DFT results

| crystal | case | theory | remark | lower limit of log10 of the uptake rate on Co(0001) over that on SiO2 (150 °C) | lower limit of log10 of the uptake rate on Co(0001) over that on SiO2 (250 °C) | lower limit of log10 of the uptake rate on Co(0001) over that on SiO2 (350 °C) | upper limit of log10 of the uptake rate on Co(0001) over that on SiO2 (150 °C) | upper limit of log10 of the uptake rate on Co(0001) over that on SiO2 (250 °C) | upper limit of log10 of the uptake rate on Co(0001) over that on SiO2 (350 °C) |
|---|---|---|---|---|---|---|---|---|---|
| bare Co(0001) versus amorphous SiO2 with 4.1 OH per nm² | initial uptake of HfCl4 after the inhibitor 3-hexyne (100 Pa; a layer with a one-molecule gap in each cell wherever it stays), precursor at 10 Pa | transition-state theory on r2SCAN+rVV10 (no better than guessing on published processes) | this method missed its lab check on sticking probabilities; first steps on ideal surfaces, not a film's selectivity; one patch of a glass that a learned potential made; the limits are for a further step that takes 1 s or no time; the slab has a lower form; this approach missed its lab check on selectivity; uptake on Co(0001) is rough | -7.1 | -8.9 | -10.0 | 0.0 | 0.0 | 0.0 |